DFT results

The O_i defect in β-silicon nitride (N↑ − N↓ equivalent to 0 μB at q = 0 and 1 μB at q = -1) was studied in HISS (remark: a lower electronic state was found; one charge is never the lowest (negative U); from an extrapolated curve; such barriers missed their lab check, and real ones can be far lower), where its ΔEb for electron capture, q = 0 (classical, from potential energy curves along the configuration coordinate) equals 0.05 eV, its Eb (Marcus), electron capture, q = 0 equals 0.00 eV and its Marcus barrier for hole capture in charge state -1 equals 0.04 eV.
The Os_Si defect in 4H-silicon carbide (hexagonal Si site, spin moment 0 μB in charge state 0 and 1 μB in charge state -1) was studied in DD-r²SCAN (remark: such barriers missed their lab check, and real ones can be far lower), where its ΔEb for electron capture, q = 0 (classical, from potential energy curves along the configuration coordinate) equals 0.07 eV and its Eb (Marcus), electron capture, q = 0 equals 0.06 eV.
The F_i defect in monoclinic hafnia (#14) (N↑ − N↓ equivalent to 1 μB at q = 0 and 0 μB at q = -1, higher-lying local minimum at q = 0) was studied in HISS (remark: such barriers missed their lab check, and real ones can be far lower), where its ΔEb for electron capture, q = 0 (classical, from potential energy curves along the configuration coordinate) equals 1.29 eV and its Eb (Marcus), electron capture, q = 0 equals 1.46 eV.
Within HISS, a H_i-Li_Ga pair in gallium(III) nitride (N↑ − N↓ equivalent to 1 μB at q = 0 and 0 μB at q = -1) (remark: such barriers missed their lab check, and real ones can be far lower) is found to have a ΔEb for electron capture, q = 0 (classical, from potential energy curves along the configuration coordinate) of 1.48 eV, an Eb (Marcus), electron capture, q = 0 of 1.66 eV and a Marcus barrier for hole capture in charge state -1 of 0.01 eV.